First-principles data

Task: estimate the HSE06@PBE result for InAl5P6 (Cm) (on the lattice of GaAl5P6).
Answer: theoretical band gap 2.49 eV

Q: What does PBEsol give for Hf2ZrNbO8 (P-4m2) (+1.2% biaxial strain in the (001) plane)?
A: The energy relative to the unstrained cell is 5.484 meV/atom and the mean in-plane stress, positive in tension is 7.039 GPa.

Q: What does PBEsol give for ordered Hf0.6Zr0.4C (R-3m) (+1% uniaxial strain along [0001])?
A: The volume is 12.5 Å³ per atom.

Q: What does RPBE give for a 2D sheet of HfSeTe (+3% biaxial strain in its plane)?
A: The energy relative to the unstrained cell is 14.20 meV/atom and the mean in-plane stress, positive in tension is 1.722 N/m.

Q: What does PET-OMAD-S (machine-learned potential) give for HfTiSiGe (Pm)?
A: The volume is 16.4 Å³ per atom.

Task: estimate the PBE result for ordered Zr0.25Ti0.75O2 (Cm) (at 20 GPa) (remark: doubtful).
Answer: mean electron effective mass 2.19 electron masses

Task: estimate the PBE+D3(BJ) result for Bi2Te3 (R-3m) (at 4.5 GPa).
Answer: theoretical smallest direct gap 0.235 eV
Experiment gives Bi2Te3 (R-3m) at ambient pressure a smallest direct gap of 0.18 eV.

Task: estimate the LDA result for ZrC (zirconium monocarbide) (R-3m).
Answer: formation energy 0.22 eV per atom
In experiments on ZrC (Fm-3m), the formation enthalpy is -48.5 kcal/mol (298 K).

Q: What does PBE give for ordered ZnSe0.5Te0.5 (P-4m2)?
A: The volume is 26.8 Å³ per atom.

Q: What does PBEsol give for ordered Ge0.5Si0.5O2 (I4_1md)?
A: The lowest optical phonon at the zone centre (negative if imaginary) is 185.0 cm⁻¹, the mean electronic relative permittivity is 3.873, the long-wavelength refractive index (mean over directions) is 1.968 and the birefringence (extraordinary less ordinary index) is 0.069.

Q: What does PBE give for In3Ga3AlAs7 (R3m) (on the lattice of In3Ga3AlSb7)?
A: The theoretical band gap is 0.00 eV.

Q: What does PBEsol give for WMo3N4 (P2/m)?
A: The volume is 9.8 Å³ per atom.

Q: What does rev-vdW-DF2 give for 2H-tungsten disulphide (P6_3/mmc)?
A: The bulk modulus is 60 GPa.
Experiment gives WS2 (P63/mmc) a bulk modulus of 61 GPa.

Task: estimate the r2SCAN result for BaCd2CSe (P3m1) (+2% biaxial strain in the (0001) plane).
Answer: theoretical band gap 0.19 eV

Q: What does PBEsol give for Ag2PdSn (Pmmn)?
A: The formation energy is -0.22 eV per atom.

Q: What does GFN1-xTB (tight binding) give for ordered Si0.25Ge0.75C (P-43m) (-1% uniaxial strain along [001])?
A: The mean electron effective mass is 0.52 electron masses.

Task: estimate the vdW-DF-cx result for ordered InP0.5Sb0.5 (R3m).
Answer: density of states within about 0.2 eV of the Fermi level 0.049 states/eV per atom

Task: estimate the LDA result for C15 LaNi2 (Fd-3m) (+1% biaxial strain in the (110) plane).
Answer: density of states within about 0.2 eV of the Fermi level 0.589 states/eV per atom

Q: What does PBE give for YCu (Pm-3m)?
A: The volume is 20.9 Å³ per atom.

Q: What does PET-OMat-S (machine-learned potential) give for Hf2S (dihafnium sulfide) (P6_3/mmc) (+1% biaxial strain in the (11-20) plane)?
A: The energy relative to the unstrained cell is 2.911 meV/atom and the mean in-plane stress, positive in tension is 2.362 GPa.

Task: estimate the SevenNet-0 (machine-learned potential) result for BeY2P2S (P-6m2) (remark: without LO-TO splitting).
Answer: highest zone-center phonon frequency 806 cm⁻¹

Task: estimate the rSCAN result for a 2D sheet of FeGaO2I2.
Answer: net magnetic moment 0.00 μB per atom

Task: estimate the r2SCAN result for KPrH2 (P-3m1) (at 1.5 GPa).
Answer: net magnetic moment 0.81 μB per atom

Q: What does SevenNet-0 (machine-learned potential) give for PtPdGe2 (Pmn21)?
A: The volume is 16.7 Å³ per atom.

Task: estimate the PBEsol result for Mo6C5 (C2/m) (+2% uniaxial strain along [100]).
Answer: lattice constant a 5.411 Å, lattice constant b 9.184 Å, lattice constant c 5.245 Å, density 8.612 g/cm³, mean distance to the nearest neighbour 2.067 Å and shortest distance from C to its first shell of neighbours 1.996 Å

Q: What does PBEsol give for CaMnFeP2 (I-4m2) (+1% biaxial strain in the (001) plane)?
A: The lattice constant a is 3.861 Å, the lattice constant c is 9.566 Å, the density is 4.956 g/cm³, the mean distance to the nearest neighbour is 2.367 Å, the shortest distance from P to its first shell of neighbours is 2.198 Å and the longest distance from P to its first shell of neighbours is 2.198 Å.

Q: What does SevenNet-0 (machine-learned potential) give for Bi2TaSbO8 (Cm) (-0.75% biaxial strain in the (010) plane)?
A: The energy relative to the unstrained cell is 0.675 meV/atom and the mean in-plane stress, positive in tension is -1.026 GPa.

Task: estimate the PBE result for Ni3Zn2Al (P4/mmm) (-1.2% uniaxial strain along [110]).
Answer: lattice constant a 2.756 Å, lattice constant c 9.563 Å, density 7.631 g/cm³, mean distance to the nearest neighbour 2.496 Å, shortest distance from Al to its first shell of neighbours 2.472 Å and longest distance from Al to its first shell of neighbours 2.756 Å

Task: estimate the PBE result for Pb3Ge2Si (P3m1) (at 0.5 GPa).
Answer: density of states within about 0.2 eV of the Fermi level 0.151 states/eV per atom

Task: estimate the GW (G0W0 from PBE) result for HfPtS4 (P2/m).
Answer: theoretical smallest direct gap 1.563 eV

Task: estimate the LDA result for VSSe (P-6m2).
Answer: net magnetic moment 0.17 μB per atom

Q: What does PBE give for LaScTa2Se8 (Cm)?
A: The density is 5.718 g/cm³, the mean distance to the nearest neighbour is 2.543 Å, the lattice constant a is 19.19 Å, the lattice constant b is 5.082 Å, the lattice constant c is 7.049 Å and the β of the conventional cell is 95.74 °.